Crystal, Symmetry, Method, Volume per atom [A^3/atom]
Bi2TiMoO8, C2, PET-MAD-S 1.6 (machine-learned potential), 13